DFT results

* GaAlSb2 (space group P-4m2), B on Ga's site, an ordered alloy, in the growth that favours it most, with chemical potentials relative to the elements of 0 eV for B and -0.41 eV for Ga: r2SCAN+rVV10 with HSE06 band edges (remark: the defect may not keep this charge in a larger cell; not checked against measurements) formation energy at the VBM for charge state -1 3.18 eV
* CdMg3Te4 (space group #215), O_{i}, chemically ordered alloy, growth conditions giving the lowest formation energy, Δμ(O) = -4.09 eV with respect to elemental O: r2SCAN+rVV10 with HSE06 band edges (remark: a lower state may be missing; not checked against measurements) formation energy at the VBM for charge state +1 2.59 eV, formation energy at the VBM for charge state 0 2.87 eV, formation energy at the VBM for charge state -2 5.52 eV, formation energy for EF in the middle of the band gap 2.76 eV
* normal spinel magnesium aluminium oxide, Ru_{i}, dopant-favourable growth limit, μ_Ru − μ_Ru(elemental) = 0 eV: r2SCAN with HSE06 band edges (remark: a lower state may be missing; the guest may have taken a host atom's site; an unsure finite-size correction; not checked against measurements) formation energy at the VBM for charge state +4 -4.18 eV
* zinc-blende aluminium antimonide, B_{i}, using elemental reference phases for the atomic chemical potentials: HSE (remark: a lower state may be missing; not checked against measurements) formation energy at the VBM for charge state -2 6.89 eV
* Si2CN4 (silicon carbodiimide nitride) (space group #41), Ir_{C}, Δμ_Ir = 0 eV, Δμ_C = 0 eV, relative to the elemental phases: r2SCAN with HSE06 band edges (remark: the host itself is unstable; the chemical potentials are unsure; not converged with the cell's size; not checked against measurements) formation energy at the VBM for charge state +2 3.38 eV, formation energy at the VBM for charge state +1 3.49 eV, formation energy at the VBM for charge state 0 5.18 eV, formation energy at the VBM for charge state -1 7.74 eV, formation energy at the VBM for charge state -2 11.84 eV, formation energy for EF in the middle of the band gap 4.85 eV